DFT results

WC gives a sheet of CaBiS2F an ionization potential of 5.19 eV. hybrid DFT (HSE06) predicts that a (110) slab of chalcopyrite copper gallium diselenide (8.0-Å-thick slab) has a calculated band gap E$_{g}$ of 2.02 eV. In the lab, bulk CuGaSe2 (chalcopyrite, I-42d) shows a band gap of 1.63 eV (298 K, one of two listed values). DFT-PBEsol predicts that C1 N1 Nb1 Ti1 in P$\bar{1}$, #2 has a density of states N(E) averaged over approximately E$_{F}$ ± 0.4 eV of 0.346 states/eV per atom. PBEsol+D3 gives Se substituting for N (site 4 of 8) in Si3Ge3N8 in Cc (1 in 16) (remark: doubtful: it includes the strain energy of another functional's geometry) a substitution energy E$_{sub}$ of 5.98 eV. DFT (r2SCAN) gives a freestanding sheet of Hf1 Se4 Sn1 a work function φ of 6.19 eV. DFT (r2SCAN) predicts that Al3 Th1 in P6$_{3}$/mmc, #194 has a mass density of 6.119 g/cm3, a mean NN distance of 2.845 Å, a unit-cell parameter a of 6.547 Å, a lattice parameter c of 4.576 Å and an average bond length from Al to its 12 closest atoms of 3.095 Å. Experimentally, it has a density of 6.14 g/cm³ (hexagonal, powder, experimental density; X-ray density is identical) and a = 6.499, c = 4.626 Å (hexagonal, X-ray diffraction). DFT-PBEsol gives a (100) slab of O2 Rb2 Sn1 in P2$_{1}$2$_{1}$2$_{1}$, #19 (11.8-Å-thick slab) (remark: doubtful: it includes the strain energy of another functional's geometry) a surface energy per unit area of 0.13 J m⁻². DFT (r2SCAN) gives neutral Hf on the Nb site in C1 Hf1 N1 Nb1 in R3m, #160 (calculated in a cell of 28 atoms) a density of states N(E) averaged over approximately E$_{F}$ ± 0.4 eV of 0.277 states/eV per atom. DFT-PBE gives a (0001) slab of Ge1 Si1 Ta1 in P3$_{2}$12, #153 (6.7-Å-thick slab) a surface energy per unit area of 2.01 J m⁻². SevenNet-l3i5+D3(BJ) (machine-learned potential) predicts that a neutral N vacancy (next to 6 Sc) in In2 N5 Sc2 Y1 in R$\bar{3}$m, #166 (30-atom cell, chemical potentials of the pure elements) has a defect formation energy of 4.16 eV. DFT (r2SCAN) gives layered lithium cobalt oxide in R$\bar{3}$m, #166 (+2% biaxial strain in the (0001) plane) a calculated largest E$_{g}$ near the Fermi energy of 1.739 eV and a calculated HOMO-LUMO energy gap ΔE$_{HL}$ of 1.739 eV. DFT-PBE gives a slab cut parallel to the (11$\bar{2}$0) plane of niobium nitride (with a thickness of about 9 Å) a density of states N(E) averaged over approximately E$_{F}$ ± 0.2 eV of 0.536 states/eV per atom. DFT (r2SCAN) predicts that P replacing O in geikielite (magnesium titanate) (with 8.33% phosphorus) has a unit-cell parameter a of 5.151 Å, a lattice parameter c of 14.70 Å, an average distance from the dopant site to its 4 nearest neighbors of 2.529 Å and a volume change per atom of 9.456 %. DFT-PBEsol gives neutral interstitial Ga in gallium arsenide (32-atom supercell, As-rich conditions) (remark: doubtful: it includes the strain energy of another functional's geometry) a defect formation energy of 2.95 eV. PBE+D3(BJ) predicts that a freestanding sheet of Br1 Fe2 P1 in P4mm, #99 (thickness of 3 layers) has a density of states N(E) averaged over approximately E$_{F}$ ± 0.2 eV of 0.635 states/eV per atom, a spin polarization ratio near the Fermi energy of -15.26 % and a maximum spin magnetic moment on a single atom of 2.285 μB. DFT-PBEsol gives a neutral Ge vacancy (site 2 of 3) in SiGe in Cm (32-atom cell, Ge-rich) a defect formation energy of 2.83 eV. PBE+D3(BJ) predicts that a (0001) slab of corundum-type indium sulfide (8.8-Å-thick slab) (remark: doubtful: it includes the strain energy of another functional's geometry) has a surface energy per unit area of 0.24 J m⁻². hybrid DFT (HSE06) gives a (10$\bar{1}$0) slab of Hf1 S6 Zr2 in P$\bar{3}$m1, #164 (8.1-Å-thick slab) an ionization potential of 7.11 eV. DFT-PBEsol predicts that C2 Nb1 Ta1 in R$\bar{3}$m, #166 has a unit-cell parameter a of 3.144 Å, a lattice parameter c of 15.40 Å, a mass density of 11.25 g/cm3, a mean NN distance of 2.218 Å and a smallest interatomic separation of 2.214 Å. MACE-MPA-0 (machine-learned potential) gives the (110) surface of bcc Fe in Im-3m (10.0 Å film) a surface energy per unit area of 2.34 J m⁻². As measured, Fe (bcc, Im-3m) has a mean surface energy of 2.1 J/m². PET-OMAD-S (machine-learned potential) predicts that the (100) surface of orthorhombic MgSiN2 in Pna21 (7.9 Å film) has a surface energy per unit area of 1.94 J m⁻². hybrid DFT (HSE06) gives the (11-20) surface of Zr2IrAuSn2 in R3m (9.0 Å film) an ionization potential of 4.24 eV. DFT-PBEsol gives a (110) slab of NaCl-type thorium monosulfide (10.0-Å-thick slab) a density of states N(E) averaged over approximately E$_{F}$ ± 0.2 eV of 0.932 states/eV per atom. DFT-PBEsol predicts that neutral Te on the Ag site in L11 silver antimony telluride (calculated in a cell of 28 atoms) has a mean outward displacement of first-shell atoms from the defect site of 0.160 Å and a greatest distance moved by any host atom of 0.193 Å.